Computed values

At the r2SCAN level, Ru2CaBa3O9 (P-3m1) shows a Neel temperature of 220 K, a mean field temperature of 408 K, a Curie Weiss temperature of -570 K, a magnon bandwidth of 71 meV, a fastest magnon speed of 33 km/s and a slowest magnon speed of 25 km/s.
At the r2SCAN level, Y2Ni3 (Cmce) shows a resistivity times mean free path along worst axis of 23.1 ×10⁻¹⁶ Ω m².
At the r2SCAN level, PdMg2Sr (Cmcm) shows a quadrupole coupling size (Mg) of 5.31 MHz and a highest NQR line (Mg) of 1.49 MHz.
At the r2SCAN+rVV10 level, C7H12N2O2 (P-1) shows a bulk modulus of 17 GPa.
According to r2SCAN, AlZnNi6 (P4/mmm) has a field gradient Vzz (Zn) of 0.35 ×10²¹ V/m², a field gradient's asymmetry (Zn) of 0.00, a quadrupole coupling size (Zn) of 1.04 MHz, a highest NQR line (Zn) of 0.312 MHz, a field gradient Vzz (Al) of -0.18 ×10²¹ V/m² and a field gradient's asymmetry (Al) of 0.00.
At the r2SCAN level, Pd9VSc2 (P4/mmm) shows a nearest neighbours (Pd–Pd) of 2.72 Å, a nearest neighbours (V–Pd) of 2.72 Å and a nearest neighbours (Sc–Pd) of 2.78 Å.
According to r2SCAN, La2ZnTiO6 (P21/c) has a bulk over shear modulus of 2.27, a longitudinal sound speed of 6.33 km/s, a transverse sound speed of 3.33 km/s, a mean sound speed of 3.73 km/s, a Debye temperature of 480 K and a minimum lattice thermal conductivity of 1.4 W/(m K).
At the r2SCAN+rVV10 level, NpTbPo4 (Imm2) shows a nearest neighbours (Po–Po) of 3.14 Å, a nearest neighbours (Tb–Po) of 3.14 Å and a nearest neighbours (Np–Po) of 3.18 Å.